alluaudite-type Na₂Fe₃(PO₄)₃ by r²SCAN+U → stiffness matrix element C46 2.3 GPa
Tl₂SnCl₄F₂ (space group C2/m, no. 12) by r²SCAN+rVV10 → first-neighbor distance r(Sn–F) 1.98 Å, first-neighbor distance r(Sn–Cl) 2.43 Å, first-neighbor distance r(Tl–F) 2.93 Å
Zn3Fe2O7 (space group Cmc21) by r²SCAN+U → energy separation to the next valence band of the same spin 0.00 eV
TiTaNbPd (space group F-43m, no. 216) by r²SCAN → bare Drude plasma energy 3.46 eV, energy of the lowest plasmon mode 10.29 eV, solar absorptance of an opaque sample 31 %, daylight transmittance of a 10 nm film 10 %, ⟨ε2^inter⟩ (800–2500 nm) 74
AuPS₂ (space group Cm, no. 8) by r²SCAN+rVV10 → b-axis hole effective mass 0.41 m₀, mh* (11° from a) 1.1 m₀, effective hole mass along a direction tilted 11° from the normal to the a–b plane 7.0 m₀
MnNi₄ (space group I4/m, no. 87) by r²SCAN → saturation magnetization 1.36 T, P(EF) -58 %; vs experimental value: Ni0.8Mn0.2 (alloy): saturation moment per atom 0.43 μB (96 K, at elevated temperature, not extrapolated to 0 K, magnetization)
Rh₃Pd₂Pt₃ (space group C2/m, no. 12) by r²SCAN → Rh 4d projected DOS at the Fermi level (states/eV per Rh atom) 1.95, Pd 4d projected DOS at the Fermi level (states/eV per Pd atom) 1.04, Pt 5d projected DOS at the Fermi level (states/eV per Pt atom) 1.21
LaYMo₂C₃ (space group Cm, no. 8) by r²SCAN → EFG Vzz (La) -15.9 ×10²¹ V/m², electric field gradient asymmetry η at the lanthanum nucleus 0.35, La quadrupolar coupling magnitude 79.2 MHz, highest pure quadrupole resonance frequency of lanthanum 16.8 MHz, EFG Vzz (Y) -6.00 ×10²¹ V/m², electric field gradient asymmetry η at the yttrium nucleus 0.60
KZn(BH₄)Cl₂ (space group P2₁/m, no. 11) by r²SCAN shifted to the HSE06 gap → b-axis refractive index at 589 nm 1.60, 589 nm refractive index along an indicatrix axis inclined at 8° to a 1.63, index of refraction at 589 nm almost perpendicular to the ab-plane 1.64
VMo₅Si₂ (space group P-4m2, no. 115) by r²SCAN → ⟨ε2^inter⟩ (800–2500 nm) 42
ordered Zr₀.₅Ti₀.₅As (space group P6₃mc, no. 186) by r²SCAN → 4d-projected electron count per Zr site in the occupied bands 3.1, centre of gravity of the occupied Zr 4d states with respect to the Fermi energy -3.02 eV, 3d-projected electron count per Ti site in the occupied bands 2.9, centre of gravity of the occupied Ti 3d states with respect to the Fermi energy -2.49 eV, 4s-projected electron count per As site in the occupied bands 1.5, centre of gravity of the occupied As 4s states with respect to the Fermi energy -11.67 eV
CsMnMo₂O₈ (space group C2/m, no. 12) by HSE06 → maximum absolute site-projected moment within Mn spheres 3.33 μB
La2Ir3CuGa4 (space group P-4m2) by r²SCAN → first-neighbor distance r(Cu–Ga) 2.49 Å, first-neighbor distance r(Ir–Ga) 2.49 Å, first-neighbor distance r(La–Ir) 3.26 Å
ScIr₂Al (space group P4/mmm, no. 123) by r²SCAN → Al quadrupolar coupling magnitude 3.50 MHz, highest pure quadrupole resonance frequency of aluminum 1.05 MHz
Zr4CoP (space group P4/mcc) by r²SCAN → CIE 1976 lightness 79, colour parameter a* 0.00, b* 3, CIELAB chroma C* 3
Nb₃O₂Cl₅ (space group Pnnm, no. 58) by r²SCAN + SOC → valence-band spin splitting Δv 0.00 meV, spin-splitting coefficient αVB 0.00 eV Å, CB spin splitting 0.00 meV, conduction band spin splitting parameter αc 0.00 eV Å
Rb₂PdI₂Cl₄ (space group I4/mmm, no. 139) by r²SCAN+rVV10 → formation energy per atom -1.30 eV atom⁻¹
TlSrInCl6 (space group P-31c) by r²SCAN+rVV10 shifted to the HSE06 gap → ordinary-ray index of refraction at a wavelength of 589 nm 1.81, c-axis refractive index at 589 nm 1.79
Na₄BiIn₃O₈ (space group R-3m, no. 166) by r²SCAN → first-neighbor distance r(In–O) 2.22 Å, first-neighbor distance r(Bi–O) 2.35 Å, first-neighbor distance r(Na–O) 2.38 Å
Rh2AuSn4 (space group R-3m) by r²SCAN → (ρλ)_max (worst transport axis) 24.4 ×10⁻¹⁶ Ω m²
TiSbS₄ (space group P2/m, no. 10) by r²SCAN+rVV10 → stiffness matrix element C46 -3.0 GPa
SeS (space group C2, no. 5) by r²SCAN+rVV10 → formation energy per atom 0.06 eV atom⁻¹
Au2GeBi (space group Pmmn) by r²SCAN → bare Drude plasma energy 6.48 eV, smallest principal Drude plasma energy ħω_p 6.03 eV, energy of the lowest plasmon mode 11.63 eV, −ε′/ε″ (633 nm) 0.73, solar absorptance of an opaque sample 25 %, daylight transmittance of a 10 nm film 22 %
Pt₅SiAs (space group P4/mmm, no. 123) by r²SCAN → crystallographic density Dx 16.4 g/cm^3